Computed values

## trigonal ordered Sn0.5Ge0.25Si0.25 (P3m1, trigonal), neutral V_{Sn} defect (next to 1 Ge and 3 Sn), 32 atoms/cell
GGA-PBEsol results
D(E) averaged from about 0.4 eV below to about 0.4 eV above E_F: 0.271 states/eV per atom

## rhombohedral CuCdSn2O6 (R3, rhombohedral)
GGA-PBE results
remark: doubtful: a missing or small moment may come from starting with too little spin, or none
D(E) averaged from about 0.4 eV below to about 0.4 eV above E_F: 0.397 states/eV per atom
largest on-site spin moment: 0.000 Bohr magnetons

## Fe2P-type Pt2Ge (P-62m)
GGA-PBE results
D(E) averaged from about 0.4 eV below to about 0.4 eV above E_F: 0.212 states/eV per atom

## rhombohedral InBP2 (R3m, rhombohedral), C_{P} defect (3-fold site), -1% biaxial strain in the (0001) plane (indexed on the ordered cell), 1 in 14
GGA-PBE results
D(E) averaged from about 0.4 eV below to about 0.4 eV above E_F: 0.182 states/eV per atom

## NiP3 (Im-3), neutral P interstitial, 32-atom cell
LDA results
D(E) averaged from about 0.4 eV below to about 0.4 eV above E_F: 0.447 states/eV per atom

## tetragonal ordered Hf0.8Zr0.2N (I4/mmm, tetragonal), O_{N} defect (next to 2 Hf and 4 Zr), 20% O doping
LDA results
D(E) averaged from about 0.4 eV below to about 0.4 eV above E_F: 0.319 states/eV per atom

## tetragonal SiAl7 (P4/mmm, tetragonal), neutral Al_{Si} defect, 32 atoms/cell
r²SCAN results
D(E) averaged from about 0.4 eV below to about 0.4 eV above E_F: 0.361 states/eV per atom

## orthorhombic Ag5InSn2 (Pmm2, orthorhombic), Ga_{Sn} defect (site 2 of 2), 25% Ga doping
LDA results
D(E) averaged from about 0.4 eV below to about 0.4 eV above E_F: 0.314 states/eV per atom

## triclinic Pt2PbO4 (P-1, triclinic), N_{O} defect (site 4 of 4), 12.5% N doping
GGA-PBEsol results
D(E) averaged from about 0.4 eV below to about 0.4 eV above E_F: 0.343 states/eV per atom

## θ-Al2Cu, neutral V_{Al} defect, 24 atoms/cell
GGA-PBEsol results
D(E) averaged from about 0.4 eV below to about 0.4 eV above E_F: 0.372 states/eV per atom

## Hf2ZrNb2S10 (P1), neutral S vacancy (site 4 of 10), 30-atom cell
r2SCAN+D3(BJ) results
D(E) averaged from about 0.4 eV below to about 0.4 eV above E_F: 0.227 states/eV per atom

## monoclinic ordered PtGe0.5Si0.5 (Pm, monoclinic), Sb_{Ge} defect (site 4 of 4), 1-in-8 replacement
LDA results
D(E) averaged from about 0.4 eV below to about 0.4 eV above E_F: 0.305 states/eV per atom

## W3Mo2Ge4Si6 (I4mm)
rSCAN results
D(E) averaged from about 0.4 eV below to about 0.4 eV above E_F: 0.149 states/eV per atom

## In4N2PSb (P1)
GGA-PBE results
D(E) averaged from about 0.4 eV below to about 0.4 eV above E_F: 0.201 states/eV per atom

## TiTaSi4 (C2), Sc substituting for Ti, 1 in 5
r2SCAN+SOC results
D(E) averaged from about 0.4 eV below to about 0.4 eV above E_F: 0.354 states/eV per atom

## orthorhombic TiPtSi2 (Pmn2_1, orthorhombic), Ge_{Si} defect (site 1 of 2), 12.5% Ge doping
GGA-PBE results
D(E) averaged from about 0.4 eV below to about 0.4 eV above E_F: 0.431 states/eV per atom